First-principles data

Formula & Space group & Case & Method & Remark & Result & experiment \\
\hline
corundum (alumina) & - & (0001) facet, thickness t = 4.3 Å & GGA-PBE & - & computed E$_g$ 3.4 eV & bulk Al2O3 (sapphire, R-3c): band gap = 9.0 eV (300 K) \\
gallium arsenide & - & (110) surface slab, ~10 Å thick, outermost As replaced by N & PBE+D3 & - & computed E$_g$ 0.0 eV & - \\
Fe$_3$Co$_2$Al & P4/mmm & - & EAM (force field) & - & average volume per atom 12 Å³/atom & - \\
ordered Mg$_{0.6}$Zn$_{0.4}$O & C2/m & (100) facet, thickness t = 12.9 Å & LDA & doubtful: it includes the strain energy of another functional's geometry & surface energy γ 3.2 J m⁻² & - \\
ordered Hf$_{0.75}$Zr$_{0.25}$O$_2$ & P$\bar{4}$2m & neutral vacant hafnium site (site 2 of 2), 24 atoms per supercell, pure elements as reference & SCAN & doubtful: it includes the strain energy of another functional's geometry & formation enthalpy 16.8 eV & - \\
Bi$_2$SeS$_2$ & Pnma & - & GGA-PBEsol & - & average volume per atom 25 Å³/atom & - \\
Sn$_5$C$_3$ & P$\bar{4}$3m & gallium replacing tin (4-fold site), 1 out of 20 & GGA-PBE & - & substitutional energy -0.6 eV & - \\
Al$_7$P$_3$Sb$_2$As$_2$ & P1 & - & PBE+D3 & doubtful: it includes the strain energy of another functional's geometry & mixing energy relative to Al$_7$P$_3$As$_4$ and Al$_7$P$_3$Sb$_4$ in the C2 structure 8.883 meV per atom & - \\
orthorhombic tungsten diphosphide & - & - & PW91 & - & electronic DOS in a window of about ±0.4 eV centered on the Fermi energy 0.178 states/eV per atom & - \\
AlBN$_2$ & Pm & oxygen replacing nitrogen (4-fold site), 1 out of 16 & GGA-PBEsol & - & computed maximum gap around the Fermi energy 1.561 eV; computed occupied-unoccupied gap 0.000 eV & - \\
Si$_4$C$_3$Ge & P6$_3$mc & neutral vacant silicon site (site 1 of 2), 32-atom host supercell & GGA-PBEsol & - & mean outward relaxation of the nearest neighbours around the defect 0.235 Å; largest host-atom relaxation distance 0.560 Å & - \\
PtSeTe & Cm & - & GGA-PBEsol & - & enthalpy of formation -0.4 eV atom⁻¹ & - \\
ScAl$_5$N$_6$ & C2/m & phosphorus replacing nitrogen (site 2 of 2), 1 out of 18 & GGA-PBEsol & - & substitutional energy 5.4 eV & - \\
rutile-type silica & - & neutral interstitial oxygen, supercell of 48 atoms, under oxygen-rich conditions & MACE-MPA-0+D3(BJ) (machine-learned potential) & - & formation enthalpy 5.2 eV & - \\
LiAlF4 & P-43m & (110) surface, 8.8 Å film & GGA-PBEsol & - & mean distance to the closest neighbouring atom 1.717 Å; geometric slab thickness excluding atomic radii 8.595 Å; shortest interatomic distance 1.663 Å & - \\
Li$_4$As$_3$PSe$_8$ & Cm & - & revPBE & doubtful: it includes the strain energy of another functional's geometry & mixing energy relative to LiAsSe$_2$ and LiPSe$_2$ in the C2/m structure 1.187 meV per atom & - \\
ordered Sn$_{0.5}$Si$_{0.5}$C & P6$_3$mc & bismuth replacing tin, Bi doping level: 25% & revPBE & - & computed occupied-unoccupied gap 0.091 eV & - \\
CeAuSb$_2$ & P4/nmm & (100) facet, thickness t = 8.8 Å & GGA-PBEsol & - & magnetic moment per atom 0.2 μB/atom & - \\
PdNiGe$_2$ & Pmc2$_1$ & - & GGA-PBEsol & - & enthalpy of formation -0.4 eV atom⁻¹ & - \\
Ta$_2$NbC$_3$ & P$\bar{3}$m1 & - & GGA-PBE & - & enthalpy of formation -0.6 eV atom⁻¹ & - \\
In2Ga3As5 & R3m & - & SevenNet-l3i5 (machine-learned potential) & - & enthalpy of formation -0.3 eV atom⁻¹ & - \\
C15 HfZn$_2$ & Fd$\bar{3}$m & neutral vacant hafnium site, supercell of 24 atoms, under zinc-rich conditions & r²SCAN & - & formation enthalpy 0.8 eV & - \\
YCoGa$_5$ & P4/mmm & nickel replacing cobalt, 1 out of 4 & PET-OMat-S (machine-learned potential) & - & substitutional energy -0.1 eV & - \\
Mg2SSe & I-4m2 & neutral Mg interstitial, 32-atom cell & GGA-PBE & doubtful & total magnetization of the cell 0.444 μB; maximum site-projected spin moment 0.005 μB & - \\